[r²SCAN] CuTaBr₂F in P2/m, at the lattice parameters of VCuBr₂F (remark: doubtful: a missing or small moment may come from starting with too little spin, or none): N(E) within ~0.2 eV of E_F = 0.873 states/eV per atom
[PBEsol] NaLiFe2P2 in P4mm, +1% biaxial strain in the (001) plane, other dimensions held: N(E) within ~0.2 eV of E_F = 0.434 states/eV per atom, strain energy E_s = 1.824 meV per atom, mean in-plane normal stress in the tension-positive convention = 2.043 GPa
[WC] FeCo in R3̄m: N(E) within ~0.2 eV of E_F = 1.371 states/eV per atom, ⟨v_F⟩ = 2.699 10⁵ m/s, spin polarization ratio near the Fermi energy = -17.78 %, maximum atom-resolved spin moment = 2.309 Bohr magnetons; vs experiment: FeCo (ordered CsCl type, Pm-3m): ordered moment 3.05 μB (for Fe, approximate)
[PBE] MoBaO₃ in Pm3̄m, at the lattice parameters of BaPbO₃: N(E) within ~0.2 eV of E_F = 0.526 states/eV per atom